Relaxed structures from a DFT study of Ga on Si's site near the interface of Si3N4 on the polar faces of GaN

They can include metastable forms and reference structures, such as a clean host or a free molecule. Learned potentials proposed many of the starting structures, and made any amorphous part.

A periodic cell (Ga76H21N146Si49, charge +1), relaxed in r2SCAN:
292
Lattice="11.4786 0 0 -0.4415 11.4701 0 -0.2932 -0.2245 23.9293" pbc="T T T"
H 7.273 10.255 0.05
N 10.162 1.207 0.453
N 0.047 6.608 0.569
N 9.201 4.386 0.699
N 4.287 11.12 0.734
N 1.684 0.408 0.824
N 7.01 1.945 0.778
N 3.866 2.664 0.765
N 0.782 3.53 0.841
N 6.156 4.968 0.792
N 2.177 8.84 0.83
N 10.544 9.615 0.789
N 3.079 5.759 0.855
N 8.314 7.342 0.94
N 5.276 8.067 0.918
N 7.431 10.386 1.036
Ga 8.747 2.485 1.265
Ga 9.244 10.953 1.339
Ga 6.538 0.26 1.447
Ga 3.362 0.897 1.447
Ga 0.408 1.653 1.368
Ga 5.701 3.146 1.395
Ga 2.616 4.054 1.429
Ga 10.973 4.848 1.43
Ga 4.765 6.248 1.433
Ga 1.806 7.008 1.378
Ga 10.145 7.822 1.366
Ga 0.847 10.163 1.392
Ga 7.868 5.547 1.483
Ga 3.927 9.348 1.471
Ga 7.01 8.598 1.586
N 0.361 1.729 3.338
N 8.801 2.497 3.274
N 10.98 4.821 3.345
N 10.112 7.838 3.323
N 9.228 10.929 3.311
N 6.535 0.189 3.396
N 3.476 0.942 3.393
N 5.66 3.251 3.356
N 2.587 3.989 3.38
N 7.886 5.543 3.397
N 4.823 6.31 3.396
N 1.705 7.078 3.356
N 3.918 9.365 3.394
N 0.82 10.112 3.362
N 7.011 8.604 3.483
Ga 1.688 0.44 3.988
Ga 10.097 1.23 3.997
Ga 7.014 1.989 3.96
Ga 3.909 2.726 4.022
Ga 0.82 3.5 3.989
Ga 9.222 4.261 3.991
Ga 6.11 5.02 4.025
Ga 3.034 5.791 3.984
Ga -0.042 6.594 4.021
Ga 8.359 7.328 4.036
Ga 2.133 8.855 4.017
Ga 10.537 9.638 3.987
Ga 7.46 10.422 4.015
Ga 5.231 8.081 4.062
Ga 4.345 11.153 4.054
N 7.006 1.987 5.928
N 0.818 3.514 5.944
N 9.219 4.28 5.939
N 3.027 5.803 5.95
N 10.529 9.646 5.945
N 1.691 0.455 5.955
N 10.095 1.226 5.958
N 3.904 2.743 5.97
N 6.119 5.034 5.968
N -0.063 6.585 5.967
N 8.344 7.347 5.974
N 5.229 8.099 5.997
N 2.136 8.875 5.966
N 7.454 10.417 5.967
N 4.343 11.159 5.998
Ga 6.558 0.212 6.6
Ga 3.446 0.969 6.617
Ga 0.386 1.736 6.611
Ga 8.762 2.497 6.578
Ga 5.672 3.244 6.589
Ga 2.583 4.023 6.601
Ga 10.987 4.789 6.588
Ga 7.886 5.557 6.575
Ga 4.788 6.304 6.605
Ga 1.717 7.086 6.592
Ga 10.104 7.877 6.611
Ga 7.004 8.629 6.586
Ga 3.896 9.371 6.617
Ga 0.813 10.15 6.616
Ga 9.216 10.914 6.614
N 8.751 2.513 8.526
N 5.66 3.244 8.539
N 10.995 4.799 8.541
N 7.878 5.583 8.519
N 1.716 7.097 8.536
N 6.995 8.644 8.538
N 6.538 0.206 8.566
N 3.438 0.978 8.57
N 0.394 1.744 8.577
N 2.585 4.027 8.559
N 4.793 6.306 8.56
N 10.102 7.91 8.565
N 3.891 9.359 8.56
N 0.815 10.153 8.584
N 9.209 10.923 8.579
Ga 9.208 4.31 9.121
Ga -0.053 6.609 9.14
Ga 8.328 7.374 9.142
Ga 10.091 1.257 9.166
Ga 6.989 1.996 9.177
Ga 3.897 2.754 9.225
Ga 0.839 3.526 9.234
Ga 6.123 5.018 9.156
Ga 3.013 5.811 9.196
Ga 5.238 8.098 9.158
Ga 2.127 8.867 9.223
Ga 7.435 10.419 9.192
Ga 4.301 11.151 9.168
Ga 1.697 0.451 9.269
Ga 10.546 9.688 9.277
N 9.199 4.356 11.046
N 10.073 1.301 11.093
N 6.989 1.984 11.146
N 6.134 4.98 11.109
N 3.011 5.822 11.142
N -0.061 6.65 11.061
N 8.325 7.415 11.082
N 5.263 8.077 11.121
N 4.24 11.107 11.101
N 1.687 0.436 11.241
N 3.896 2.757 11.186
N 0.839 3.553 11.231
N 2.133 8.846 11.186
N 7.411 10.445 11.188
N 10.545 9.757 11.307
Ga 10.963 4.881 11.646
Ga 6.414 0.211 11.682
Ga 8.767 2.583 11.691
Ga 7.864 5.625 11.686
Ga 4.804 6.263 11.689
Ga 10.102 7.915 11.745
Ga 7.005 8.649 11.717
Ga 0.354 1.741 11.835
Ga 5.662 3.21 11.804
Ga 1.677 7.061 11.819
Ga 3.91 9.304 11.756
Ga 9.158 11.062 11.806
Ga 3.444 0.969 11.885
Ga 2.614 4.068 11.918
Ga 0.912 10.123 12.005
H 0.207 1.567 13.375
N 6.027 0.058 13.532
H 3.552 1.052 13.456
N 8.86 2.966 13.561
N 10.779 5.189 13.581
N 8.059 5.787 13.589
N 5.061 6.109 13.572
N 10.041 7.812 13.641
N 9.117 0.125 13.75
N 1.423 7.109 13.747
N 2.987 4.298 13.789
N 7.004 8.395 13.792
N 4.012 8.698 13.753
N 5.613 3.096 13.949
H -0.038 4.51 13.995
N 1.515 9.813 13.988
H 6.598 3.344 14.112
Si 9.122 4.581 14.074
Si 8.493 7.339 14.205
H 4.227 9.621 14.16
Si 4.595 4.652 14.343
Si -0.185 6.808 14.283
Si 5.379 7.601 14.264
H 9.327 11.013 14.322
Si 7.039 11.126 14.336
H 0.475 2.671 14.459
Si 2.342 8.348 14.508
Si 8.878 1.689 14.681
Si 5.65 1.237 14.755
N 7.124 9.525 14.793
N 0.574 3.426 15.145
N 7.355 1.131 15.328
Si 2.2 3.934 15.254
Si 0.847 10.599 15.281
N 1.473 0.809 15.543
N 9.21 4.35 15.744
N 10.611 10.653 15.68
N 3.393 2.759 15.834
N 10.101 1.867 15.901
N 8.569 7.491 15.88
N 5.534 7.66 15.92
N -0.289 6.755 16.04
N 4.597 0.474 16.129
N 4.723 4.887 16.055
Si 10.628 3.486 16.163
N 2.749 8.072 16.213
Si -0.148 0.8 16.308
Si 2.948 1.239 16.314
H 9.041 5.16 16.325
N 1.988 5.239 16.423
Ga 7.128 8.503 16.425
H 6.667 2.316 16.847
Si 4.603 3.394 16.914
Si 9.87 7.485 16.914
N 1.206 10.028 16.938
Si 4.321 7.98 16.966
Si 3.49 5.418 17.188
Si 0.538 5.712 17.185
Si -0.456 10.178 17.298
N 5.97 2.609 17.536
N 11.087 4.178 17.629
Si 2.374 9.1 17.643
N 4.114 9.543 17.731
Si 4.729 11.128 17.684
H 6.845 6.064 17.827
N 2.439 1.49 17.928
N -0.233 0.283 18.023
N 10.249 8.881 17.954
N 6.935 0.141 18.126
N 9.455 6.381 18.135
N 4.051 6.704 18.144
N 3.589 4.013 18.182
N 7.051 8.825 18.236
H 1.814 0.789 18.306
H 8.896 2.103 18.421
N 0.623 6.698 18.625
Si 7.959 5.978 18.785
Si 6.142 1.553 18.929
Si 2.616 2.842 18.934
Si 7.308 10.367 18.955
N 9.615 2.179 19.142
Si 10.07 3.862 19.075
N 4.804 0.439 19.22
N 8.357 4.414 19.344
Si 10.586 6.481 19.416
N 2.049 8.78 19.375
Si 10.318 0.656 19.464
N 8.924 10.635 19.593
Si 6.504 8.099 19.717
Si 10.09 9.268 19.668
Si 4.255 6.16 19.827
N 1.188 3.013 19.935
Si 1.604 7.202 19.989
N 10.91 4.951 20.119
N 5.448 4.899 20.18
N 7.523 6.85 20.241
N 3.613 2.497 20.269
N 6.383 2.523 20.314
N 2.559 5.781 20.304
N 4.921 7.723 20.382
N 9.932 7.745 20.357
N 6.448 9.759 20.383
N 2.183 0.284 20.454
Si 3.806 0.844 20.541
Si 7.121 4.089 20.454
N -0.033 9.877 20.618
Si 1.706 10.038 20.552
Si 1.085 4.606 20.653
Si 4.886 3.393 20.769
Si 1.139 1.569 21.027
N 10.987 0.908 21.147
H -0.393 10.687 21.138
Si 4.779 9.24 21.154
Si 8.711 7.341 21.48
N 0.728 7.328 21.605
H 0.186 8.192 21.55
N 3.2 9.828 21.622
Si 7.252 10.071 21.94
N 8.33 0.259 22.186
N 7.386 4.287 22.187
N 4.206 0.911 22.255
N 8.194 8.724 22.292
N 4.591 3.616 22.44
N 0.773 4.79 22.358
N 9.557 6.007 22.39
Si 9.801 1.228 22.526
N 1.699 2.252 22.514
N 10.13 2.999 22.531
H 7.565 0.788 22.629
H 5.536 6.103 22.59
N 5.532 9.971 22.565
Si -0.153 6.206 22.691
Si 8.99 4.37 22.856
Si 4.082 10.852 22.919
Si 3.48 2.358 22.957
Si 5.826 4.708 22.982
Si 0.399 3.297 23.055
H 1.915 8.597 23.737
H 10.184 9.381 23.697
H 5.05 7.884 23.832
H 7.962 7.256 23.858

A periodic cell (Ga76H21N146Si49, charge +1), relaxed in r2SCAN:
292
Lattice="11.4786 0 0 -0.4415 11.4701 0 -0.2932 -0.2245 23.9293" pbc="T T T"
H 7.204 10.307 0.043
N 10.163 1.232 0.456
N 0.036 6.63 0.554
N 9.184 4.401 0.695
N 6.991 1.964 0.797
N 3.839 2.718 0.846
N 0.762 3.567 0.846
N 6.131 4.979 0.766
N 2.169 8.859 0.83
N 10.538 9.636 0.782
N 4.292 11.099 0.806
N 1.683 0.441 0.874
N 3.055 5.778 0.893
N 8.302 7.354 0.933
N 5.263 8.082 0.894
N 7.412 10.406 1.026
Ga 8.734 2.497 1.262
Ga 9.228 10.971 1.321
Ga 0.389 1.689 1.376
Ga 5.695 3.172 1.416
Ga 10.948 4.875 1.429
Ga 4.766 6.266 1.415
Ga 1.776 7.04 1.378
Ga 10.13 7.841 1.353
Ga 0.837 10.175 1.387
Ga 6.526 0.277 1.465
Ga 3.38 0.91 1.474
Ga 2.578 4.075 1.476
Ga 7.847 5.559 1.465
Ga 3.917 9.339 1.502
Ga 6.998 8.614 1.567
N 0.355 1.74 3.343
N 8.795 2.502 3.272
N 10.967 4.831 3.344
N 10.107 7.846 3.31
N 9.219 10.936 3.297
N 6.531 0.198 3.41
N 3.47 0.949 3.414
N 5.654 3.259 3.371
N 2.57 4.004 3.41
N 7.874 5.548 3.381
N 4.813 6.315 3.38
N 1.694 7.089 3.352
N 3.908 9.363 3.416
N 0.815 10.125 3.356
N 7.001 8.611 3.467
Ga 1.679 0.449 3.997
Ga 10.088 1.233 3.995
Ga 7.012 1.995 3.968
Ga 3.902 2.735 4.034
Ga 0.801 3.509 4.004
Ga 9.209 4.265 3.984
Ga 6.102 5.028 4.021
Ga 3.025 5.807 3.989
Ga -0.054 6.601 4.018
Ga 8.351 7.333 4.018
Ga 2.122 8.864 4.024
Ga 10.529 9.646 3.976
Ga 7.455 10.426 4.01
Ga 5.229 8.082 4.06
Ga 4.343 11.156 4.063
N 7.007 1.984 5.933
N 9.216 4.27 5.931
N 3.022 5.802 5.947
N 10.53 9.645 5.932
N 1.687 0.454 5.963
N 10.094 1.22 5.955
N 3.901 2.74 5.979
N 0.811 3.505 5.953
N 6.114 5.03 5.959
N -0.064 6.58 5.96
N 8.345 7.342 5.955
N 5.226 8.092 5.99
N 2.128 8.874 5.968
N 7.454 10.412 5.958
N 4.341 11.157 6.002
Ga 6.56 0.205 6.599
Ga 3.445 0.963 6.623
Ga 0.379 1.728 6.625
Ga 8.765 2.488 6.584
Ga 5.673 3.24 6.59
Ga 2.577 4.021 6.6
Ga 10.981 4.785 6.586
Ga 7.886 5.55 6.558
Ga 4.785 6.297 6.599
Ga 1.713 7.083 6.591
Ga 10.104 7.875 6.597
Ga 7.004 8.621 6.573
Ga 3.894 9.367 6.611
Ga 0.808 10.148 6.622
Ga 9.216 10.907 6.608
N 8.762 2.489 8.533
N 5.666 3.231 8.539
N 10.997 4.783 8.535
N 7.884 5.559 8.492
N 4.79 6.285 8.543
N 1.722 7.084 8.53
N 10.113 7.9 8.544
N 6.998 8.622 8.513
N 3.892 9.351 8.548
N 6.548 0.188 8.56
N 3.444 0.964 8.577
N 0.39 1.722 8.597
N 2.579 4.013 8.557
N 0.818 10.146 8.591
N 9.215 10.903 8.567
Ga 9.21 4.293 9.115
Ga 6.133 5.012 9.141
Ga -0.05 6.594 9.126
Ga 8.337 7.35 9.11
Ga 5.237 8.08 9.135
Ga 10.088 1.22 9.192
Ga 6.996 1.974 9.177
Ga 3.898 2.746 9.211
Ga 0.835 3.508 9.237
Ga 3.015 5.795 9.19
Ga 2.134 8.855 9.217
Ga 7.445 10.389 9.183
Ga 4.317 11.136 9.168
Ga 1.707 0.438 9.284
Ga 10.546 9.675 9.277
N 9.209 4.327 11.036
N -0.047 6.622 11.042
N 8.351 7.37 11.022
N 10.069 1.233 11.133
N 6.998 1.957 11.145
N 6.15 4.976 11.088
N 3.01 5.791 11.14
N 5.248 8.041 11.071
N 4.273 11.087 11.104
N 3.899 2.751 11.174
N 0.836 3.519 11.237
N 2.143 8.827 11.175
N 7.429 10.383 11.152
N 1.72 0.423 11.272
N 10.554 9.736 11.31
Ga 10.966 4.86 11.639
Ga 6.477 0.151 11.686
Ga 8.78 2.556 11.686
Ga 7.882 5.611 11.686
Ga 4.808 6.241 11.677
Ga 10.103 7.883 11.706
Ga 7.005 8.574 11.705
Ga 3.93 9.275 11.741
Ga 5.677 3.215 11.755
Ga 1.681 7.044 11.802
Ga 3.494 0.956 11.855
Ga 0.351 1.706 11.855
Ga 2.608 4.045 11.908
Ga 9.126 10.991 11.86
Ga 0.922 10.096 12.001
H 3.786 1.136 13.447
H 0.211 1.535 13.395
N 6.094 0.014 13.515
N 8.957 2.936 13.538
N 10.807 5.175 13.574
N 8.089 5.747 13.592
N 5.009 6.077 13.57
N 10.024 7.774 13.592
N 6.99 8.247 13.591
N 1.425 7.096 13.732
N 4.044 8.672 13.723
N 2.968 4.263 13.818
N 9.01 -0.012 13.932
N 5.576 3.13 13.857
H -0.009 4.503 13.988
N 1.54 9.794 13.964
H 6.553 3.362 14.078
Si 9.16 4.554 14.064
Si 8.425 7.381 14.138
H 4.263 9.598 14.122
Si 5.483 7.596 14.184
Si -0.198 6.804 14.261
Si 4.593 4.635 14.359
Si 5.568 1.325 14.542
H 0.459 2.66 14.469
Si 2.377 8.328 14.472
H 9.297 10.95 14.483
Si 6.933 11.184 14.6
Si 8.832 1.706 14.7
N 7.237 1.39 15.249
N 0.553 3.402 15.169
Si 2.165 3.919 15.293
Si 0.872 10.583 15.258
N 1.5 0.795 15.502
N 9.209 4.334 15.737
N 10.649 10.636 15.685
N 8.591 7.71 15.807
N 4.624 0.468 15.889
N 10.084 1.838 15.911
N 3.339 2.745 15.864
N 5.59 7.548 15.861
N 6.488 10.211 15.879
N -0.316 6.759 16.022
N 4.743 4.796 16.095
Si 10.605 3.461 16.183
N 2.771 8.04 16.18
Si -0.126 0.796 16.286
Si 2.998 1.163 16.267
H 9.024 5.137 16.324
N 1.993 5.249 16.427
Ga 7.088 8.514 16.46
Si 9.852 7.533 16.889
Si 4.36 7.909 16.889
N 1.271 10.032 16.907
Si 5.248 10.857 16.899
Si 4.555 3.311 16.985
H 6.435 2.024 17.07
Si 3.494 5.377 17.224
Si 0.527 5.735 17.173
Si -0.384 10.188 17.305
N 4.217 9.569 17.513
N 11.085 4.194 17.627
Si 2.485 9.159 17.613
N 5.694 2.31 17.719
N 2.58 1.346 17.921
H 6.825 6.05 17.873
N 10.306 8.891 17.947
N -0.159 0.308 18.012
N 9.429 6.419 18.119
N 4.069 6.695 18.12
N 6.836 0.073 18.192
N 3.523 3.976 18.205
H 1.974 0.629 18.297
N 7.135 8.736 18.293
N 0.624 6.729 18.611
H 8.737 2.136 18.689
Si 7.947 6 18.821
Si 2.68 2.71 18.947
Si 7.363 10.324 18.932
N 9.645 2.199 19.142
Si 10.067 3.878 19.064
Si 5.913 1.241 19.168
N 2.112 8.838 19.35
Si 10.357 0.674 19.437
N 8.368 4.424 19.351
Si 10.586 6.498 19.399
N 8.979 10.664 19.53
Si 10.101 9.286 19.642
Si 4.292 6.277 19.846
Si 6.524 8.123 19.79
N 4.979 -0.093 19.98
N 1.318 3.015 19.983
Si 1.622 7.255 19.957
N 3.834 2.274 20.116
N 10.95 4.96 20.095
N 5.439 4.891 20.171
N 2.581 5.846 20.291
N 7.515 6.838 20.309
N 9.903 7.76 20.343
N 4.904 7.908 20.322
N 6.409 2.464 20.362
Si 7.129 4.028 20.445
N 6.629 9.765 20.394
N 2.143 0.308 20.512
Si 1.146 4.641 20.631
N -0.029 9.872 20.605
Si 1.717 10.052 20.596
Si 3.776 0.722 20.812
Si 4.904 3.355 20.756
Si 4.791 9.723 20.851
Si 1.13 1.583 21.067
H -0.397 10.674 21.134
N 10.991 0.925 21.152
Si 8.707 7.361 21.514
H 0.173 8.227 21.534
N 0.704 7.356 21.57
N 3.131 9.868 21.702
Si 7.264 10.093 21.972
N 8.363 0.285 22.18
N 7.369 4.285 22.184
N 0.791 4.821 22.341
N 4.518 3.627 22.414
N 9.561 6.011 22.382
N 8.219 8.74 22.359
N 4.073 0.931 22.487
Si 9.807 1.253 22.518
N 10.128 3.028 22.53
N 5.522 10.134 22.464
H 7.57 0.823 22.552
N 1.674 2.284 22.553
H 5.498 6.11 22.564
Si -0.153 6.226 22.669
Si 8.973 4.384 22.851
Si 5.792 4.714 22.947
Si 4.043 10.824 22.99
Si 3.431 2.4 23.057
Si 0.381 3.343 23.055
H 1.938 8.631 23.738
H 10.164 9.392 23.691
H 5.011 7.92 23.804
H 7.948 7.292 23.853

A periodic cell (Ga76H21N146Si49, net moment 1 μB), relaxed in r2SCAN:
292
Lattice="11.4786 0 0 -0.4415 11.4701 0 -0.2932 -0.2245 23.9293" pbc="T T T"
H 7.272 10.25 0.046
N 10.159 1.204 0.446
N 0.045 6.604 0.565
N 9.197 4.38 0.694
N 4.277 11.121 0.732
N 1.68 0.404 0.821
N 7.006 1.939 0.772
N 3.858 2.659 0.759
N 0.778 3.528 0.833
N 6.152 4.961 0.789
N 2.175 8.836 0.823
N 10.542 9.611 0.783
N 3.076 5.754 0.85
N 8.311 7.337 0.934
N 5.272 8.062 0.912
N 7.429 10.382 1.032
Ga 8.744 2.477 1.259
Ga 9.241 10.95 1.332
Ga 6.532 0.254 1.44
Ga 3.357 0.895 1.446
Ga 0.403 1.649 1.361
Ga 5.695 3.139 1.388
Ga 2.612 4.048 1.425
Ga 10.97 4.844 1.423
Ga 4.763 6.242 1.426
Ga 1.803 7.004 1.372
Ga 10.143 7.817 1.358
Ga 0.845 10.159 1.388
Ga 7.865 5.54 1.477
Ga 3.925 9.346 1.465
Ga 7.007 8.593 1.579
N 0.361 1.72 3.333
N 8.8 2.486 3.267
N 10.98 4.812 3.338
N 1.706 7.072 3.348
N 10.113 7.831 3.313
N 9.228 10.922 3.304
N 6.534 0.181 3.389
N 3.475 0.935 3.391
N 5.659 3.239 3.35
N 2.587 3.978 3.375
N 7.887 5.533 3.39
N 4.823 6.301 3.388
N 3.918 9.359 3.387
N 0.821 10.106 3.356
N 7.01 8.596 3.475
Ga 1.688 0.433 3.991
Ga 10.098 1.221 3.997
Ga 7.015 1.98 3.959
Ga 3.909 2.717 4.025
Ga 0.821 3.49 3.987
Ga 9.222 4.248 3.986
Ga 6.109 5.008 4.018
Ga 3.033 5.782 3.978
Ga -0.041 6.585 4.013
Ga 8.36 7.319 4.027
Ga 2.134 8.848 4.015
Ga 10.538 9.631 3.981
Ga 7.46 10.415 4.01
Ga 5.23 8.073 4.056
Ga 4.346 11.147 4.052
N 7.01 1.974 5.924
N 0.823 3.499 5.94
N 9.223 4.261 5.932
N 3.029 5.789 5.939
N 10.534 9.638 5.934
N 1.697 0.446 5.957
N 10.098 1.213 5.956
N 3.91 2.729 5.973
N 6.12 5.016 5.957
N -0.058 6.573 5.954
N 8.349 7.335 5.96
N 5.228 8.088 5.987
N 2.139 8.867 5.961
N 7.457 10.408 5.956
N 4.348 11.15 5.993
Ga 6.562 0.199 6.607
Ga 3.454 0.954 6.63
Ga 0.389 1.722 6.618
Ga 8.763 2.48 6.588
Ga 5.679 3.228 6.598
Ga 2.587 4.01 6.601
Ga 10.991 4.777 6.582
Ga 7.889 5.541 6.561
Ga 4.79 6.289 6.595
Ga 1.722 7.075 6.586
Ga 10.111 7.868 6.601
Ga 7.007 8.619 6.578
Ga 3.9 9.366 6.619
Ga 0.815 10.14 6.62
Ga 9.218 10.9 6.615
N 8.753 2.488 8.536
N 5.673 3.221 8.547
N 11.003 4.785 8.528
N 7.883 5.561 8.493
N 4.797 6.284 8.538
N 1.726 7.085 8.523
N 10.117 7.9 8.543
N 7.001 8.629 8.516
N 6.548 0.189 8.565
N 3.455 0.958 8.584
N 0.4 1.725 8.583
N 2.59 4.011 8.555
N 3.897 9.359 8.557
N 0.82 10.145 8.585
N 9.213 10.904 8.571
Ga 9.213 4.295 9.111
Ga -0.045 6.597 9.129
Ga 8.339 7.353 9.113
Ga 5.242 8.08 9.14
Ga 10.095 1.228 9.181
Ga 6.993 1.963 9.216
Ga 3.905 2.741 9.231
Ga 0.842 3.511 9.235
Ga 6.132 5.005 9.153
Ga 3.021 5.797 9.193
Ga 2.135 8.856 9.221
Ga 7.441 10.397 9.207
Ga 4.329 11.139 9.205
Ga 1.712 0.437 9.284
Ga 10.549 9.677 9.284
N 9.21 4.338 11.024
N -0.048 6.637 11.043
N 8.351 7.38 11.021
N 10.08 1.26 11.107
N 6.142 4.968 11.096
N 3.014 5.806 11.133
N 5.254 8.053 11.07
N 4.287 11.094 11.148
N 6.992 1.936 11.195
N 3.901 2.748 11.186
N 0.838 3.533 11.226
N 2.138 8.837 11.173
N 7.422 10.403 11.176
N 1.719 0.428 11.261
N 10.553 9.75 11.307
Ga 10.967 4.872 11.637
Ga 8.784 2.567 11.681
Ga 7.876 5.616 11.68
Ga 4.812 6.256 11.687
Ga 10.1 7.899 11.724
Ga 7.012 8.585 11.714
Ga 3.924 9.274 11.749
Ga 6.466 0.136 11.81
Ga 0.358 1.721 11.843
Ga 5.673 3.206 11.81
Ga 1.683 7.052 11.812
Ga 3.482 0.96 11.89
Ga 2.611 4.059 11.914
Ga 9.133 11.028 11.851
Ga 0.921 10.107 12.012
H 0.229 1.545 13.383
H 3.72 1.072 13.476
N 8.965 2.979 13.52
N 10.812 5.204 13.567
N 8.085 5.761 13.569
N 5.029 6.129 13.571
N 10.016 7.808 13.611
N 7 8.284 13.601
N 6.087 -0.088 13.687
N 1.418 7.134 13.735
N 4.03 8.7 13.713
N 9.073 0.105 13.82
N 2.96 4.299 13.784
N 5.574 3.128 13.898
H -0.003 4.533 13.986
N 1.55 9.831 13.977
H 6.55 3.363 14.114
Si 9.163 4.591 14.051
Si 8.417 7.38 14.137
H 4.257 9.632 14.099
Si 5.478 7.649 14.186
Si 4.571 4.683 14.324
Si -0.199 6.833 14.26
H 9.34 11.055 14.387
H 0.471 2.674 14.457
Si 2.376 8.355 14.481
Si 7.076 11.198 14.642
Si 5.607 1.258 14.726
Si 8.861 1.756 14.675
N 0.571 3.423 15.148
N 7.292 1.396 15.287
Si 2.191 3.939 15.255
Si 0.877 10.607 15.275
N 1.483 0.819 15.543
N 10.644 10.648 15.65
N 9.221 4.349 15.721
N 3.392 2.776 15.841
N 8.546 7.559 15.826
N 10.093 1.867 15.902
N 5.563 7.781 15.858
N 4.713 4.905 16.045
N -0.314 6.764 16.022
N 7.49 10.281 15.961
N 4.579 0.493 16.145
Si 10.626 3.482 16.16
N 2.769 8.073 16.193
Si -0.155 0.793 16.287
Si 2.946 1.256 16.325
H 9.024 5.148 16.308
N 1.974 5.252 16.416
Ga 7.136 8.547 16.479
H 6.635 2.312 16.833
Si 4.6 3.415 16.918
Si 9.834 7.499 16.875
Si 4.348 8.001 16.931
N 1.214 10.024 16.934
Si 3.48 5.441 17.174
Si 0.518 5.726 17.166
Si -0.459 10.168 17.271
N 5.959 2.618 17.548
N 11.075 4.189 17.623
Si 2.386 9.093 17.63
N 4.115 9.544 17.733
Si 4.72 11.13 17.673
H 6.809 6.046 17.845
N 2.417 1.513 17.93
N 10.244 8.877 17.934
N 11.236 0.271 18.006
N 6.905 0.125 18.142
N 9.42 6.394 18.107
N 4.064 6.723 18.125
N 3.576 4.038 18.182
H 1.776 0.82 18.296
N 7.049 8.725 18.32
H 8.895 2.101 18.391
N 0.602 6.705 18.612
Si 7.938 5.981 18.785
Si 6.125 1.552 18.93
Si 2.604 2.863 18.931
Si 7.288 10.319 18.933
N 9.604 2.174 19.122
Si 10.055 3.861 19.062
N 4.778 0.446 19.213
N 8.346 4.411 19.333
Si 10.298 0.644 19.437
Si 10.559 6.486 19.386
N 2.046 8.778 19.367
Si 10.071 9.264 19.641
N 8.902 10.623 19.58
Si 4.24 6.161 19.812
Si 6.493 8.068 19.786
N 1.172 3.021 19.932
Si 1.584 7.206 19.975
N 10.887 4.96 20.107
N 5.433 4.898 20.179
N 3.596 2.506 20.27
N 6.37 2.523 20.318
N 2.539 5.786 20.286
N 7.506 6.801 20.285
N 9.91 7.743 20.341
N 2.166 0.286 20.45
Si 7.11 4.093 20.446
N 4.899 7.706 20.42
N 6.416 9.762 20.397
Si 3.787 0.85 20.531
Si 1.691 10.038 20.538
Si 1.063 4.615 20.638
N -0.048 9.872 20.597
Si 4.876 3.393 20.767
Si 1.121 1.57 21.015
N 10.969 0.905 21.131
H -0.41 10.68 21.117
Si 4.76 9.24 21.158
Si 8.704 7.332 21.48
H 0.168 8.194 21.541
N 0.712 7.332 21.6
N 3.181 9.831 21.621
Si 7.233 10.069 21.937
N 8.319 0.256 22.189
N 4.191 0.911 22.249
N 7.381 4.279 22.185
N 0.763 4.79 22.347
N 8.176 8.718 22.288
N 4.582 3.615 22.441
N 9.553 6.005 22.394
Si 9.792 1.224 22.511
N 1.685 2.248 22.507
N 10.123 2.996 22.526
H 7.556 0.787 22.634
H 5.534 6.099 22.591
N 5.513 9.963 22.58
Si -0.16 6.206 22.684
Si 8.984 4.366 22.849
Si 3.468 2.356 22.949
Si 4.065 10.852 22.915
Si 0.391 3.296 23.045
Si 5.822 4.703 22.976
H 1.913 8.595 23.73
H 10.184 9.379 23.691
H 5.047 7.885 23.826
H 7.958 7.252 23.853
